formula, case, method, remark, segregation energy from the same sort of site in bulk TiSi2 (negative if bound) (most stable site) [eV]
Mg substituting for Si at the (113) twin boundary in C54 TiSi2, "areal solute density 1.4 atoms/nm², lattice parameters ordered a < b < c", RPBE, not checked against measurements, -1.50